With rev-vdW-DF2//r2SCAN+rVV10, we obtain for the etch step *Ni + *Cl → NiCl(g) (the Ni is an adatom, and takes Cl from the terrace) on NiAl(110) with 1.1 chlorine atoms per square nanometre on the terrace (0.92 nm² supercell) (remark: not checked against measurements; another form of the site takes a further ligand with no barrier) a ΔE_rxn (to adsorbed products) of -0.45 eV. Calculations on the reaction Ir(C2H4)2(Cp)* → Ir(cyclo[CCHCHCHCH])(C2H4)2* + H* on Ir(211) with rev-vdW-DF2 (remark: this method puts whole depositions too far uphill) yield a reaction energy relative to isolated adsorbed species, without coadsorbate interactions of -1.98 eV. With RPBE//rev-vdW-DF2, we obtain for the elementary step RuCl4* + * → RuCl3* + Cl* on Ru(0001) (remark: this method puts whole depositions too far uphill) a reaction energy relative to isolated adsorbed species, without coadsorbate interactions of -0.12 eV. With r2SCAN+rVV10, we obtain for the reaction PHC(CH3)3* → PH* + H* + CH2C(CH3)2(g) (β-hydride elimination; the group's β H atom goes to a surface Si atom that is three or more bonds from its site) at the two atoms of one dimer (Si-PHC(CH3)3 and Si-H) on (001)-(2×1) surface of Si, clean away from the reaction site (2.36 nm² supercell) (remark: not checked against measurements; the surface rearranged as it relaxed) a reaction energy to the separated products of 0.74 eV, a reaction energy with products still adsorbed of 0.36 eV and a desorption energy of the gaseous product of 0.38 eV. Calculations on the reaction O-H* + MoO2Cl2 → O-MoO2Cl* + HCl at a full inhibitor layer of ethanol (bound by EtOH + OH* → C2H5O* + H2O; 5.9 per nm²) on a-HfO2 with a surface OH coverage of 6.7 per nm² (surface cell area 1.19 nm²) with HSE06-D3(BJ)//r2SCAN+rVV10 (remark: not checked against measurements; a surface atom is drawn up, over an unknown barrier; one patch of a glass that a learned potential made; the separated products may be too high) yield an overall energy change of reaction from isolated reactants to isolated products of 0.58 eV. With RPBE//rev-vdW-DF2, we obtain for the elementary step Al(CH2CHCH2)(C2H5)2* → Al(CH2CHCH2)(C2H5)* + C2H5* on RhAl(110) with mixed Al/Rh termination (remark: this method puts whole depositions too far uphill; a bond is so stretched that an adsorbate may be little more than its pieces) a reaction energy relative to isolated adsorbed species, without coadsorbate interactions of -0.41 eV. Calculations on the reaction SiHCl(g) → SiHCl* (addition to dangling bonds; the Si atom bridges the two sites) at two neighbouring top atoms (bare Si and bare Si) on otherwise H-covered 4H-SiC(0001) (0.98 nm² cell) with rev-vdW-DF2//r2SCAN+rVV10 (remark: not checked against measurements; its electronic state is in doubt) yield a reaction energy with the separated reactants as the zero of energy, to the product of -3.67 eV. Calculations on SiHOC(CF3)(CHC(CF3)(O))(ads) → SiOC(CF3)(CHC(CF3)(O))(ads) + H(ads) on Rh(111) with r2SCAN+rVV10//rev-vdW-DF2 (remark: not checked against measurements; the slab's lower magnetic state isn't used) yield a reaction energy relative to isolated adsorbed species, without coadsorbate interactions of -0.25 eV.